LiGeSeS (P2_1/c) was studied in r2SCAN+D4, where its formation energy equals -0.75 eV/atom.

Mn2SiO5 (Pnnm) was studied in DFT-r2SCAN, where its magnetic moment equals 0.00 μB/atom.

Ta2TeO8 (P2_1/c) was studied in DFT-r2SCAN, where its magnetic moment equals 0.00 μB/atom.

Within r2SCAN+rVV10, the (001) surface of KSnCl3 (Pna21) is found to have a surface energy of 0.16 J/m2.

The (103) surface of NiPd5 (P4/nmm) was studied in DFT-r2SCAN, where its work function equals 4.85 eV.

The (11-20) surface of (CS2)(S12) (R-3m) was studied in r2SCAN+rVV10, where its surface energy equals 0.15 J/m2.

Within DFT-HSE06, Tl2SrSe2 (R-3m) is found to have a calculated least direct gap of 1.82 eV and a calculated band gap with spin-orbit coupling of 1.61 eV.

Sr7PbCu16O24 (Pmmm) was studied in r2SCAN+U, where its magnetic moment equals 0.00 μB/atom.